Calculated properties

| Crystal | Symmetry | Case | Theory | Remark | Surface energy [J/m2] |
|---|---|---|---|---|---|
| (11-20) hexagonal AuAgCs$_{2}$Te$_{2}$ surface | P-6m2 | 9.5 Å film | PET-MAD-S 1.6 (machine-learned potential) | - | 0.22 |
| SrAu5Ga | I-4m2 | (100) surface, 7.1 Å film | PET-OMat-S (machine-learned potential) | - | 0.65 |
| RhAsS | P213 | (110) surface, 12.2 Å film | DFT (LDA) | doubtful: it includes the strain energy of another functional's geometry | 1.90 |
| (001) triclinic GaZn$_{3}$Sr$_{3}$ surface | P-1 | 14.6 Å film | DFT (r2SCAN) | doubtful: it includes the strain energy of another functional's geometry | 0.71 |